First-principles data

When the band of the rock of CH3 bonded to Si (the 3rd highest in wavenumber of 3 such; one mode per cell) at the reacting site before the step O-SiMe3* + GaMe3 → O-GaMe2* + SiMe4 (earlier: SiMe3(NMe2) binds at O-H and loses NMe2 as HNMe2) on hydroxylated (101) face of α-cristobalite SiO2 with 4.9 OH nm⁻² present as single silanols (cell area 1.6 nm²) is calculated with PBEsol (remark: such values missed their lab check in r2SCAN+rVV10; less sure, as it couples to atoms that were held), the vibrational frequency in the harmonic approximation is 640 cm^-1.